Calculated properties

Formula  Space group  Theory  Result
MgGeB₂O₆  #15  r2SCAN  Ge NQCC (absolute value) 70.5 MHz; highest ν_NQR(Ge) 11.7 MHz; Vzz at the B nucleus 0.77 ×10²¹ V/m²; EFG asymmetry (B) 0.84; B NQCC (absolute value) 0.751 MHz; highest ν_NQR(B) 0.417 MHz
Cu₈ZnAl₂  #2  r2SCAN  unscreened plasma frequency 8.29 eV; rms band velocity at the Fermi level 10.7 ×10⁵ m/s; ρ0 × λ 7.91 ×10⁻¹⁶ Ω m²; minimum plasma energy ħω_p 8.11 eV; largest principal plasma frequency 8.46 eV; resistivity–mean free path product along the best axis 7.63 ×10⁻¹⁶ Ω m²
Mg2MnRh3  Cmmm  r2SCAN  rigidity modulus 75.9 GPa; Young's modulus 193 GPa; Poisson ratio 0.27; D_calc 7.93 g/cm³; incompressibility K 141 GPa; universal anisotropic index 0.32
Sr₂TaNbO₆  #225  r2SCAN  real part of the dielectric constant at a wavelength of 633 nm -1.3; ε2 at 633 nm 0.77
K₂MgSnO₄  #82  r2SCAN  calculated min. direct gap (incl. SOC) 3.42 eV
Co₂Ni₉Ir  #123  r2SCAN  unscreened plasma frequency 5.52 eV; rms band velocity at the Fermi level 3.36 ×10⁵ m/s; ρ0 × λ 7.40 ×10⁻¹⁶ Ω m²; minimum plasma energy ħω_p 5.39 eV; largest principal plasma frequency 5.58 eV; resistivity–mean free path product along the best axis 7.17 ×10⁻¹⁶ Ω m²
Li6AsS5At  P1  r2SCAN  formation energy -1.12 eV atom⁻¹
LiScAs₂O₇  #5  r2SCAN  electron effective mass me* at 10° to [101̄] 0.45 m0; electron effective mass me* at 9° to [101] 0.67 m0; electron effective mass along [010] 0.87 m0